DFT results

Within rev-vdW-DF2, the reaction Al(CH3CH(CH3)O)(N(CH3)2)2* → Al(N(CH3)2)2* + CH3CH(CH3)O* on Al-terminated γ-TiAl(110) (remark: this method missed its lab check) is found to have a transition-state energy relative to the adsorbed reactant of 0.74 eV and a transition-state energy referenced to the vapor-phase reactant of -2.38 eV.

Within PBEsol on r²SCAN geometries, an extra Cu atom in amorphous Y2Si2O7 (charge +2, Fermi level at mid-gap, mean over cells' lowest sites) (remark: not checked against measurements; a learned potential made the glass; the glass settled further in some cells) is found to have an E_sol vs. bulk Cu of 2.46 eV and a formation energy with μ_Cu set to the energy of an isolated Cu atom of -1.61 eV.

HF on Cl-terminated Si(111), all top-layer Si dangling bonds capped by Cl (coverage 0.87 per nm², intact) was studied in r²SCAN+rVV10 (remark: not checked against measurements), where its E_ads (negative for stable adsorption) equals -0.17 eV.

Within HSE06 on r²SCAN geometries, an In atom (bonded to 5 O; 3.14 Å from the defect) at interstitial H (charge -1; as H on metal; nearest metals In at 1.9 Å, In at 2.0 Å, In at 2.9 Å, In at 3.1 Å and In at 3.1 Å) in amorphous-phase In2O3 (remark: such values missed their lab check, which had only other elements; a learned potential made the glass; usually not the lowest form at this charge) is found to have a nuclear quadrupole interaction constant C_Q(¹¹⁵In) of 147 MHz.

Within GGA-PBEsol, O interstitial at the Σ3 (112)[1-10] symmetric tilt grain boundary in CsCl-type RuAl (one solute atom per 0.87 nm²) (remark: not checked against measurements) is found to have a Rice-Wang embrittlement energy per solute atom, signed negative for embrittlers and positive for cohesion enhancers, solute not redistributed after cleavage of -2.03 eV.

Within r²SCAN, an extra Sn atom in fluorosilicate glass (SiOF) with 7% F (charge 0, mean over cells' lowest sites) (remark: not checked against measurements; the glass is a bond-switching model) is found to have an E_sol vs. bulk Sn of 2.65 eV and a formation energy with μ_Sn set to the energy of an isolated Sn atom of -0.48 eV.

Within RPBE//rev-vdW-DF2, NH adsorbed on Si-terminated ZrSi2(021) (axes c < a < b) (remark: the same calculation in rev-vdW-DF2 missed its lab check) is found to have a formation energy referenced to gas-phase NH3 and H2 of -0.49 eV.

gaseous AlCl3(AsH3)⁻ (doublet, anion of: (arsine)trichloroaluminium) was studied in ωB97X-D3(BJ), where its Hirshfeld charge q(Al) equals 0.28 e, its Hirshfeld charge on each Cl atom equals -0.33 e, its Hirshfeld charge on the arsine ligand equals -0.29 e, its Hirshfeld spin density on Al equals 0.20, its Hirshfeld spin population on each Cl atom equals 0.02 and its Hirshfeld spin population on the arsine ligand equals 0.71.

Within RPBE, an ordered alloy with C on 1 of 8 P sites in InP [F-43m] (neutral In8P7C cell of symmetry F-43m) is found to have a mean lattice parameter ⟨a⟩ (host-cell basis) of 5.908 Å.

Within transition-state theory on r²SCAN+rVV10, the reaction AsH3(g) → AsH2* + H* (dissociative adsorption; AsH2 goes to the Ga atom and H to the As atom) at two bonded surface atoms (bare Ga and bare As) on clean Al0.5Ga0.5As(110) (1.36 nm² cell) (remark: this method missed its lab check on barriers; one random arrangement of the alloy) is found to have a log rate (base 10, s⁻¹ per free site) with the gas at 1 Torr as the initial state, at 400 °C of -1.6, a log rate (base 10, s⁻¹ per free site) with the gas at 1 Torr as the initial state, at 550 °C of -0.8, a log rate (base 10, s⁻¹ per free site) with the gas at 1 Torr as the initial state, at 700 °C of -0.2, a log10(k/s⁻¹) from the adsorbed state at 400 °C of 4.1, a log10(k/s⁻¹) from the adsorbed state at 550 °C of 5.6 and a log10(k/s⁻¹) from the adsorbed state at 700 °C of 6.7.

an O2_i molecule in a-In-Ga-Zn-O at an In:Ga:Zn atomic ratio of 5:1:6 (charge 0, as a triplet O2 molecule, with O bonded to Zn at 2.27 Å, and O bonded to no metal) was studied in r²SCAN (remark: a learned potential made the glass), where its O–O bond length equals 1.232 Å, its highest harmonic frequency from a partial Hessian of the defect atoms only equals 1377 cm⁻¹ and its avg. Bader charge per atom of that O equals -0.12 e.

Within HSE, Sn substituting for Ti (Sn_Ti) in anatase titania (remark: the carriers may be the host's own; a charge may not be stable; the host's gap is unsure) is found to have a (+2/0) level relative to the valence band maximum of 0.75 eV and a (+2/0) level's depth below the conduction band minimum of 2.93 eV.